Computed values

- TiF4* → TiF3* + F* on the Al-terminated Al3Ti(110) surface with 3.6 CH3CH(CH2)CH3/nm² preadsorbed, simulation cell of 1.4 nm² in the surface plane: rev-vdW-DF2 (remark: this method missed its lab check on clean surfaces' barriers; the saddle has no imaginary mode on a rigid slab; the layer rearranges into a higher form than its reference, and a lower one may exist) activation barrier from the adsorbed reactant 0.84 eV, energy of the transition state relative to the gas-phase reactant -0.61 eV, energy of the transition state less that on the clean surface, both relative to the gas 0.71 eV
- AlH3(N(CH3)3)* → AlH3* + N(CH3)3* on Al/Ru-terminated RuAl(110): optB88-vdW//rev-vdW-DF2 (remark: the same calculation in rev-vdW-DF2 missed its lab check; it probably has a faster way to split) activation barrier from the adsorbed reactant 0.71 eV, energy of the transition state relative to the gas-phase reactant -2.86 eV